Simulation summary

a CaInO2Cl(100) slab (C2/m) (21.6 Å film) was studied in HISS, where its electron affinity χ equals 3.65 eV. Within r²SCAN, a CdSn3Se4(110) slab (P4/mmm) (8.8 Å film) is found to have an electron affinity χ of 3.99 eV. Within GGA-PBEsol, the (001) facet of thallous carbonate (Tl2CO3) (C2/m) (6.4 Å film) is found to have an electron affinity χ of 2.41 eV. Within r²SCAN, the (001) surface of Ba2Si (Pnma) (5.0 Å film) is found to have an electron affinity χ of 1.70 eV. A Sn_Se^{0} center (next to 1 Sn and 2 Te) in a sheet of Sn2TeSe6 (27-atom cell) was studied in HSE (remark: doubtful), where its electron affinity χ equals 4.70 eV. Within GGA-PBEsol, a CaHfV2O8(100) slab (I-4m2) (3.5 Å film) is found to have an electron affinity χ of 4.47 eV. a Cd2OSe(100) slab (Pnma) (12.0 Å film) was studied in PBEsol+D3, where its electron affinity χ equals 4.93 eV. The (110) surface of RbSb2Se4 (P-1) (10.6 Å film) was studied in PBEsol+D3, where its electron affinity χ equals 3.15 eV. Within HISS, an atomically thin sheet of phosphonium bromide (PH4Br) (P4/nmm) (3 layers) is found to have an electron affinity χ of 3.23 eV. an Ag3PSe4(100) slab (Pmn2_1) (11.8 Å film) was studied in DFT-LDA, where its electron affinity χ equals 4.67 eV. Within GGA-PBEsol, an AuBiO2(010) slab (P2_1/m) (10.9 Å film) is found to have an electron affinity χ of 3.71 eV. an ordered CdSe0.6Te0.4(100) slab (I-4m2) (4.4 Å film) was studied in HISS, where its electron affinity χ equals 3.39 eV. The (001) facet of calcium orthosilicate (Ca2SiO4) (C2/c) (8.9 Å film) was studied in r²SCAN+D3(BJ), where its electron affinity χ equals 2.15 eV. a CuSbSe(010) slab (Pnma) (6.1 Å film) was studied in r²SCAN, where its electron affinity χ equals 4.31 eV. Within r²SCAN, a Sc3MoN4(010) slab (P2/c) (12.4 Å film) is found to have an electron affinity χ of 1.99 eV. An atomically thin sheet of InBiS (C2/m) (2 layers) was studied in HSE06+D3, where its electron affinity χ equals 3.49 eV. a RbAgF2(10-10) slab (R-3m) (5.9 Å film) was studied in HSE03, where its electron affinity χ equals 2.96 eV. an ordered Ba0.5Sr0.5Te(110) slab (P4/mmm) (10.2 Å film) was studied in DFT-LDA, where its electron affinity χ equals 2.89 eV. Within DFT-LDA, a Na2CdTiO4(100) slab (I-4) (10.2 Å film) is found to have an electron affinity χ of 3.98 eV. Within DFT-LDA, a Rb2HOBr(010) slab (P2_1/m) (4.4 Å film) is found to have an electron affinity χ of 1.89 eV. Within GGA-PBEsol, an ordered Cd0.6Zn0.4S0.4Se0.6(11-20) slab (R3m) (4.1 Å film) is found to have an electron affinity χ of 3.71 eV. Within HSE, an InMnI3(110) slab (C2/m) (8.5 Å film) (remark: not the ground state) is found to have an electron affinity χ of 3.47 eV. Within GGA-PBEsol, a CaTiN2(100) slab (Pmmn) (5.4 Å film) is found to have an electron affinity χ of 2.09 eV. Within r²SCAN, an ordered LiTe0.5S1.5(001) slab (P2_1/c) (11.5 Å film) is found to have an electron affinity χ of 4.44 eV. Within HISS, a Rb3AuSn4(100) slab (Pmmn) (7.1 Å film) is found to have an electron affinity χ of 1.90 eV. Within sX-LDA, a (10-10) film of Rb2NaRhBr6 (about 13 Å thick (on the ordered crystal's own axes)) is found to have an electron affinity χ of 3.57 eV. Within EV93, a V_Se^{0} center in a sheet of ordered GeS0.5Se0.5 (32-atom cell) is found to have an electron affinity χ of 3.20 eV. a Na2AgPO4(100) slab (I-42m) (4.8 Å film) was studied in GGA-PBEsol, where its electron affinity χ equals 2.41 eV. Within r²SCAN, the (010) facet of discandium trisulfide (Sc2S3) (Fddd) (7.7 Å film) is found to have an electron affinity χ of 4.22 eV. Within r²SCAN+D4, a MgZn2S3(100) slab (I-4m2) (5.8 Å film) is found to have an electron affinity χ of 3.25 eV. The (11-20) surface of Al4P2AsSb (P3m1) (4.0 Å film) was studied in GGA-PBEsol, where its electron affinity χ equals 3.83 eV. A Br_Cl center in a sheet of TaGaOCl4 (1 in 16) was studied in r²SCAN+SOC, where its electron affinity χ equals 4.98 eV.